Calculated properties

| Formula | Symmetry | Method | Result |
|---|---|---|---|
| LiAuIn4 | P4/nbm | r²SCAN | fraction of incident solar radiation absorbed by a flat surface 18 %; localised surface plasmon Q factor (−ε<sub>1</sub>/ε<sub>2</sub>) for 300 nm light 2.04; reflectance (300 nm) 76 %; visible light transmittance of a film 10 nm thick 16 % |
| Hg<sub>2</sub>In<sub>2</sub>Li | I4/mmm | r2SCAN+rVV10 | fraction of incident solar radiation absorbed by a flat surface 17 %; localised surface plasmon Q factor (−ε<sub>1</sub>/ε<sub>2</sub>) for 633 nm light 1.50; reflectance (633 nm) 83 %; visible light transmittance of a film 10 nm thick 15 %; reflectance difference between polarizations at 633 nm 8 points; ω<sub>p</sub>,mid/ω<sub>p</sub>,max (principal values) 1 |
| Br<sub>9</sub>Sb<sub>2</sub> | P-3m1 | r2SCAN+rVV10 | fraction of incident solar radiation absorbed by a flat surface 85 %; localised surface plasmon Q factor (−ε<sub>1</sub>/ε<sub>2</sub>) for 633 nm light 0.00; reflectance (633 nm) 12 % |
| KRh2As2 | I4/mmm | r²SCAN | fraction of incident solar radiation absorbed by a flat surface 60 %; localised surface plasmon Q factor (−ε<sub>1</sub>/ε<sub>2</sub>) for 633 nm light 0.00; reflectance (633 nm) 35 % |